Simulation summary

When the reaction [C5H5N]H* + Hf(NMe2)4 → [C5H5N]Hf(NMe2)3* + HNMe2 (Hf(NMe2)4 = tetrakis(dimethylamido)hafnium) at a full inhibitor layer of pyridine (bound by pyridine + H* → C5H6N*; 1.4 per nm²), less one molecule per cell, on amorphous TiO2 surface with an OH density of 4.1 nm⁻² (1.46 nm² periodic slab model) is calculated with rev-vdW-DF2//r2SCAN+rVV10 (remark: not checked against measurements; a higher saddle may lie on the way; from a constrained structure, not a true saddle; one patch of a glass that a learned potential made), the apparent activation energy relative to the separated reactants is -0.79 eV and the surface reaction barrier starting from the adsorbed state is 1.00 eV.
We ran transition-state theory on optB88-vdW//r2SCAN+rVV10 on bis(cyclopentadienyl)dimethylhafnium adsorbed on a full inhibitor layer of butanethiol (bound by BuSH + OH* → C4H9S* + H2O; 3.3 per nm²), less one molecule per cell, on amorphous HfO2 surface with an OH density of 6.7 nm⁻² (1.19 nm² periodic slab model) (remark: not checked against measurements; one patch of a glass that a learned potential made; with estimated vibrations) and found that its activation energy of non-dissociative desorption at 250 °C (Arrhenius) is 0.93 eV, its log10 of the rate constant for non-dissociative desorption in s⁻¹ at 150 °C is 6.7, its log10 of the rate constant for non-dissociative desorption in s⁻¹ at 250 °C is 8.9 and its log10 of the rate constant for non-dissociative desorption in s⁻¹ at 350 °C is 10.3.
When the gas-phase dissociative ionization e⁻ + ReMe3 → ReMe2 + CH3⁺ + 2 e⁻ is calculated with PBE0-D3(BJ)//ωB97X-D3(BJ) (remark: not checked against measurements), the 0 K thermochemical limit for the reaction is 12.67 eV.
When C [P63/mmc] (graphitic structure, in shear on (0001) along [1-100], other stresses relaxed) is calculated with r2SCAN+rVV10, the strain energy at 1.4% shear strain is 0.0 meV atom⁻¹, the strain energy at 3.5% shear strain is 0.1 meV atom⁻¹, the strain energy at 5.2% shear strain is 0.3 meV atom⁻¹, the strain energy at 6.1% shear strain is 0.4 meV atom⁻¹ and the strain energy at 6.6% shear strain is 0.5 meV atom⁻¹.